DFT results

## 2×1-reconstructed Si(100) surface with each dimer atom capped by a single hydrogen atom, reaction Si-H* + SiH3(NMe2) → Si-SiH3* + HNMe2 (ligand exchange on a hydrogen-ended surface), in-plane supercell area of 1.18 nm²
HSE06-D3(BJ)//r²SCAN+rVV10 results
remark: its k-points omit Γ, so the gap may be too wide
calculated initial band gap Eg of the thin slab with its surface states: 2.12 eV
E_HOMO (slab, vs. vacuum, before reaction): -5.50 eV
energy of the slab's lowest unoccupied state relative to the vacuum level before reaction: -3.38 eV
calculated thin-slab band gap with surface states for the activated complex: 1.98 eV
calculated post-reaction bandgap of the thin slab with surface states included and any volatile product desorbed: 2.13 eV
slab HOMO energy vs. vacuum after reaction (any gas-phase product removed): -5.52 eV

## α-cristobalite SiO2(101) with 4.9 single silanols per nm², reaction O-Zr(C5H5)(NMe2)2* + NH3 → O-Zr(NH2)(NMe2)2* + CpH (co-reactant's ligand exchange; following O-H* + ZrCp(NMe2)3 → O-Zr(C5H5)(NMe2)2* + HNMe2; the grafted Zr is bonded to one O of the surface), 1.63 nm² cell
HSE06-D3(BJ)//r²SCAN+rVV10 results
calculated initial band gap Eg of the thin slab with its surface states: 4.97 eV
E_HOMO (slab, vs. vacuum, before reaction): -5.94 eV
energy of the slab's lowest unoccupied state relative to the vacuum level before reaction: -0.97 eV
calculated thin-slab band gap with surface states for the activated complex: 4.50 eV
calculated post-reaction bandgap of the thin slab with surface states included and any volatile product desorbed: 4.93 eV
slab HOMO energy vs. vacuum after reaction (any gas-phase product removed): -5.91 eV